Computed values

polar orthorhombic HfO2 (space group 29) with cation-site Mg at 3.12% and compensating O vacancies on 1.56% of the O sublattice, (111) layer strained biaxially by +1%, random alloy modelled by a single Hf31MgO63 SQS, no domain walls, long axis as 1 and polarization direction as 3, fluorite taken as the nonpolar reference; r²SCAN (remark: not checked against measurements); piezoelectric constant d33,f of a clamped film (along its normal) -1.44 pm/V
wurtzite AlN co-doped with Ca (8.33% of cation sites) and Ti (8.33% of cation sites), film orientation (0001), 0% biaxial strain, single quasi-random Al40Ca4Ti4N48 supercell, mono-domain; PBEsol (remark: the same calculation in r2SCAN+rVV10 missed its lab check); piezoelectric constant d33,f of a clamped film (along its normal) 6.57 pm/V
polar orthorhombic ZrO2 (space group 29) with cation-site Sr at 3.12% and compensating O vacancies on 1.56% of the O sublattice, (001) layer strained biaxially by -1%, random alloy modelled by a single Zr31SrO63 SQS, no domain walls, long axis as 1 and polarization direction as 3, fluorite taken as the nonpolar reference; r²SCAN (remark: not checked against measurements); piezoelectric constant d33,f of a clamped film (along its normal) -2.90 pm/V
polar orthorhombic ZrO2 (space group 29) with cation-site Mg at 3.12% and compensating O vacancies on 1.56% of the O sublattice, (001) layer strained biaxially by -1%, random alloy modelled by a single Zr31MgO63 SQS, no domain walls, long axis as 1 and polarization direction as 3, fluorite taken as the nonpolar reference; LDA (remark: not checked against measurements); piezoelectric constant d33,f of a clamped film (along its normal) -3.30 pm/V
polar orthorhombic Hf0.5Zr0.5O2 (space group 29) with cation-site Ga at 6.25% and compensating O vacancies on 1.56% of the O sublattice, (111) layer strained biaxially by +1%, random alloy modelled by a single Hf15Zr15Ga2O63 SQS, no domain walls, long axis as 1 and polarization direction as 3, fluorite taken as the nonpolar reference; r²SCAN+rVV10 (remark: not checked against measurements); piezoelectric constant d33,f of a clamped film (along its normal) -1.84 pm/V
wurtzite Al0.75Sc0.25N alloyed with La at 16.7% of the cation sites, film orientation (0001), -1% biaxial strain, single quasi-random Al28Sc12La8N48 supercell, mono-domain; r²SCAN (remark: the same calculation in r2SCAN+rVV10 missed its lab check); piezoelectric constant d33,f of a clamped film (along its normal) 7.28 pm/V
wurtzite Al0.75Sc0.25N alloyed with B at 8.33% of the cation sites, film orientation (0001), +2% biaxial strain, single quasi-random Al32Sc12B4N48 supercell, mono-domain; r²SCAN (remark: the same calculation in r2SCAN+rVV10 missed its lab check); piezoelectric constant d33,f of a clamped film (along its normal) 13.65 pm/V
polar orthorhombic (Pca21) HfO2 with Y on 6.25% of the cation sites and Nb on 6.25% of the cation sites, (001) layer strained biaxially by +2%, random alloy modelled by a single Hf28Y2Nb2O64 SQS, no domain walls, long axis as 1 and polarization direction as 3, fluorite taken as the nonpolar reference; PBEsol (remark: not checked against measurements); piezoelectric constant d33,f of a clamped film (along its normal) -6.19 pm/V
aluminum- and cerium-doped Pca2_1 Hf0.5Zr0.5O2 with the two dopants on 12.5% and 6.25% of the cation sites respectively and 3.12% of the O sites vacant for charge compensation, cell and ions relaxed to zero stress, single Hf13Zr13Al4Ce2O62 SQS cell, single-domain state, 1 along the long axis, 3 along P measured from the fluorite phase; r²SCAN (remark: not checked against measurements; the polar phase is strongly distorted); piezoelectric constant d33,f of a clamped film (along c) -6.02 pm/V
polar orthorhombic Hf0.5Zr0.5O2 (space group 29) with cation-site La at 6.25% and compensating O vacancies on 1.56% of the O sublattice, (111) layer strained biaxially by +3%, random alloy modelled by a single Hf15Zr15La2O63 SQS, no domain walls, long axis as 1 and polarization direction as 3, fluorite taken as the nonpolar reference; LDA (remark: not checked against measurements); piezoelectric constant d33,f of a clamped film (along its normal) 0.85 pm/V
polar o-phase (Pca21) ZrO2 containing uncompensated O vacancies at a site concentration of 3.12%, film orientation: (111), biaxial strain: 0%, cell: Zr32O62, single domain, long axis: 1, polarization direction (fluorite reference): 3; LDA (remark: not checked against measurements); piezoelectric constant d33,f of a clamped film (along its normal) -1.91 pm/V
polar orthorhombic (Pca21) HfO2 with Mo on 12.5% of the cation sites and compensating vacancies on 6.25% of the cation sites, stress-free, one quasi-random Hf26Mo4O64 cell, single domain, axis 1 the long one and 3 along the polarization as counted from fluorite; r²SCAN+rVV10 (remark: not checked against measurements; functionals disagree widely); piezoelectric constant d33,f of a clamped film (along c) -5.92 pm/V
wurtzite AlN doped with Hf (6.25% of cation sites), charge-compensated by cation vacancies (2.08% of cation sites), film orientation (0001), 0% biaxial strain, single quasi-random Al44Hf3N48 supercell, mono-domain; LDA (remark: the same calculation in r2SCAN+rVV10 missed its lab check); piezoelectric constant d33,f of a clamped film (along its normal) 6.03 pm/V
wurtzite Al0.75Sc0.25N alloyed with La at 8.33% of the cation sites, film orientation (0001), -2% biaxial strain, single quasi-random Al32Sc12La4N48 supercell, mono-domain; PBEsol (remark: the same calculation in r2SCAN+rVV10 missed its lab check); piezoelectric constant d33,f of a clamped film (along its normal) 8.49 pm/V
polar orthorhombic Hf0.5Zr0.5O2 (space group 29) with cation-site Sb at 12.5% and compensating O vacancies on 3.12% of the O sublattice, cell and ions relaxed to zero stress, single Hf14Zr14Sb4O62 SQS cell, single-domain state, 1 along the long axis, 3 along P measured from the fluorite phase; LDA (remark: not checked against measurements; functionals disagree widely); piezoelectric constant d33,f of a clamped film (along c) -4.92 pm/V
wurtzite Zn0.67Mg0.33O doped with Sn (2.08% of cation sites), charge-compensated by cation vacancies (2.08% of cation sites), single-domain, fully relaxed Zn30Mg16SnO48 supercell, one special quasi-random structure; PBEsol (remark: the same calculation in r2SCAN+rVV10 missed its lab check; linear only in small strains; functionals disagree widely); piezoelectric constant d33,f of a clamped film (along c) 15.40 pm/V
polar orthorhombic (Pca21) ZrO2 with Si on 6.25% of the cation sites, (111) film at 0% biaxial strain, one quasi-random Zr30Si2O64 cell, single domain, axis 1 the long one and 3 along the polarization as counted from fluorite; PBEsol (remark: not checked against measurements); piezoelectric constant d33,f of a clamped film (along its normal) -2.97 pm/V
wurtzite AlN co-doped with Ca (8.33% of cation sites) and Si (8.33% of cation sites), film orientation (0001), 0% biaxial strain, single quasi-random Al40Ca4Si4N48 supercell, mono-domain; LDA (remark: the same calculation in r2SCAN+rVV10 missed its lab check); piezoelectric constant d33,f of a clamped film (along its normal) 5.19 pm/V
wurtzite AlN co-doped with Mg (33.3% of cation sites) and Ta (16.7% of cation sites), single-domain, fully relaxed Al24Mg16Ta8N48 supercell, one special quasi-random structure; PBEsol (remark: the same calculation in r2SCAN+rVV10 missed its lab check; functionals disagree widely); piezoelectric constant d33,f of a clamped film (along c) 30.65 pm/V
wurtzite Al0.75Sc0.25N alloyed with Ga at 8.33% of the cation sites, film orientation (0001), -2% biaxial strain, single quasi-random Al32Sc12Ga4N48 supercell, mono-domain; r²SCAN (remark: the same calculation in r2SCAN+rVV10 missed its lab check); piezoelectric constant d33,f of a clamped film (along its normal) 4.82 pm/V
wurtzite ZnO with Be on 8.33% of the cation sites, (0001) film at 0% biaxial strain, one quasi-random Zn44Be4O48 cell, single domain; r²SCAN (remark: the same calculation in r2SCAN+rVV10 missed its lab check); piezoelectric constant d33,f of a clamped film (along its normal) 5.25 pm/V
wurtzite GaN alloyed with Lu at 33.3% of the cation sites, film orientation (0001), -1% biaxial strain, single quasi-random Ga32Lu16N48 supercell, mono-domain; r²SCAN (remark: the same calculation in r2SCAN+rVV10 missed its lab check); piezoelectric constant d33,f of a clamped film (along its normal) 5.61 pm/V
wurtzite AlN co-doped with Zn (8.33% of cation sites) and Hf (8.33% of cation sites), film orientation (0001), -2% biaxial strain, single quasi-random Al40Zn4Hf4N48 supercell, mono-domain; r²SCAN+rVV10 (remark: this method missed its lab check); piezoelectric constant d33,f of a clamped film (along its normal) 3.72 pm/V
wurtzite ZnO alloyed with Be at 25% of the cation sites, film orientation (0001), +1% biaxial strain, single quasi-random Zn36Be12O48 supercell, mono-domain; r²SCAN (remark: the same calculation in r2SCAN+rVV10 missed its lab check); piezoelectric constant d33,f of a clamped film (along its normal) 5.34 pm/V
polar orthorhombic HfO2 (space group 29) with cation-site Sr at 6.25% and compensating O vacancies on 3.12% of the O sublattice, (111) layer strained biaxially by -2%, random alloy modelled by a single Hf30Sr2O62 SQS, no domain walls, long axis as 1 and polarization direction as 3, fluorite taken as the nonpolar reference; r²SCAN (remark: not checked against measurements); piezoelectric constant d33,f of a clamped film (along its normal) -5.82 pm/V
wurtzite Al0.67Sc0.33N alloyed with Y at 8.33% of the cation sites, film orientation (0001), -2% biaxial strain, single quasi-random Al28Sc16Y4N48 supercell, mono-domain; LDA (remark: the same calculation in r2SCAN+rVV10 missed its lab check); piezoelectric constant d33,f of a clamped film (along its normal) 10.19 pm/V
wurtzite AlN with In on 8.33% of the cation sites, (0001) film at +3% biaxial strain, one quasi-random Al44In4N48 cell, single domain; r²SCAN+rVV10 (remark: this method missed its lab check); piezoelectric constant d33,f of a clamped film (along its normal) 7.10 pm/V
polar orthorhombic (Pca21) HfO2 with Ca on 3.12% of the cation sites and compensating vacancies on 1.56% of the O sites, (111) film at -2% biaxial strain, one quasi-random Hf31CaO63 cell, single domain, axis 1 the long one and 3 along the polarization as counted from fluorite; r²SCAN+rVV10 (remark: not checked against measurements); piezoelectric constant d33,f of a clamped film (along its normal) -3.05 pm/V
Ce-doped polar orthorhombic HfO2 (Pca2₁) with Ce on 6.25% of cation sites, (001) layer strained biaxially by -1%, random alloy modelled by a single Hf30Ce2O64 SQS, no domain walls, long axis as 1 and polarization direction as 3, fluorite taken as the nonpolar reference; LDA (remark: not checked against measurements); piezoelectric constant d33,f of a clamped film (along its normal) -3.16 pm/V
wurtzite GaN alloyed with Sc at 8.33% of the cation sites, film orientation (0001), +2% biaxial strain, single quasi-random Ga44Sc4N48 supercell, mono-domain; r²SCAN (remark: the same calculation in r2SCAN+rVV10 missed its lab check); piezoelectric constant d33,f of a clamped film (along its normal) 4.08 pm/V
wurtzite GaN alloyed with In at 33.3% of the cation sites, film orientation (0001), +1% biaxial strain, single quasi-random Ga32In16N48 supercell, mono-domain; LDA (remark: the same calculation in r2SCAN+rVV10 missed its lab check); piezoelectric constant d33,f of a clamped film (along its normal) 3.52 pm/V
wurtzite AlN co-doped with Mg (16.7% of cation sites) and Zr (16.7% of cation sites), film orientation (0001), -2% biaxial strain, single quasi-random Al32Mg8Zr8N48 supercell, mono-domain; LDA (remark: the same calculation in r2SCAN+rVV10 missed its lab check); piezoelectric constant d33,f of a clamped film (along its normal) 7.35 pm/V